monoclinic Ir4Si5(001)/cubic SiC2N4(111) was studied in r²SCAN+rVV10, where its d_min (film–substrate) equals 1.74 Å.
Within r²SCAN+rVV10 with HSE06 band edges, zinc-blende ZnTe(110) covered by chalcopyrite CuInTe2(110) is found to have a VBM of the film relative to the substrate of 0.39 eV.
Within r²SCAN+rVV10, β-ZrMo2O8(001)/orthorhombic PbZrO3(100) is found to have an interface separation energy of 0.83 J/m², a d_min (film–substrate) of 1.93 Å and an interface dipole (ID) of 0.28 eV.
cubic TaIr3(110)/bcc Mo(110) was studied in r²SCAN+rVV10, where its interface separation energy equals 5.65 J/m², its d_min (film–substrate) equals 2.51 Å and its V_CPD equals -0.09 eV.
I41md NbAs(101) on F-43m SiC(110) was studied in r²SCAN+rVV10, where its d_min (film–substrate) equals 1.98 Å and its interface dipole (ID) equals -0.54 eV.
orthorhombic SrV2O6(001)/cubic AlAs(110) was studied in r²SCAN+rVV10, where its interface separation energy equals 0.64 J/m², its d_min (film–substrate) equals 1.80 Å and its interface dipole (ID) equals -1.26 eV.
P-4m2 InGaSb2(001) [zincblende (100)] on I-42d CuInTe2(001), fit 3 was studied in r²SCAN+rVV10 (remark: not checked against measurements), where its VBM of the film relative to the substrate equals -0.10 eV and its CBM of the film relative to the substrate equals -0.53 eV.
Within a dielectric-dependent hybrid + SOC, the interface of Sr0.5Ba0.5TiO3 with SrTi0.25Sn0.75O3 (substrate: SrTiO3(001)) (remark: this method failed a lab check: barrier for electrons) is found to have a CBM of the second layer relative to the first layer of 1.421 eV.
Ag(001)/CeO2(111) was studied in r²SCAN+rVV10, where its separation between the metal and substrate slabs equals 2.11 Å.
Zr2Rh on diamond(110) was studied in r2SCAN meta-GGA, where its interfacial energy σ equals 3.20 J/m².
VAu2 on CdS(10-10) was studied in r²SCAN with HSE06 band edges (remark: this method failed its lab check), where its n-type SBH equals 0.34 eV and its p-type SBH equals 1.83 eV.
Pm-3n Nb3Ge(110) on P-4m2 HgCdTe2(112) [zincblende (110)] was studied in r²SCAN+rVV10, where its d_min (film–substrate) equals 2.78 Å and its interface dipole (ID) equals -0.85 eV.
1L GaS supported on In(101) was studied in r²SCAN+rVV10, where its work of adhesion W_adh for rigid separation equals 0.302 J/m², its sheet-to-surface distance equals 3.381 Å, its work function Φ of the contact equals 3.942 eV and its vacuum-level shift ΔE_vac upon sheet adsorption equals 0.085 eV.
Within HSE06 + SOC, the interface of ZnTe0.5625Se0.4375 with MgSe0.8125S0.1875 (substrate: InP(110)) is found to have a CBM of the second layer relative to the first layer of 0.131 eV, a VBM of the first layer relative to the second layer of 1.584 eV, a calculated energy gap of the first layer of 1.887 eV and a calculated energy gap of the second layer of 3.602 eV.
the PdCu–6H-SiC(0001) interface was studied in r²SCAN with HSE06 band edges (remark: this method failed its lab check), where its n-type SBH equals 1.35 eV and its p-type SBH equals 1.56 eV.
Mo3Al on amorphous HfSiO4 was studied in r2SCAN meta-GGA (remark: a learned potential made the glass), where its vacuum WF of the gate electrode with the dielectric removed equals 4.099 eV and its work of adhesion Wad for rigid separation equals 1.144 J/m².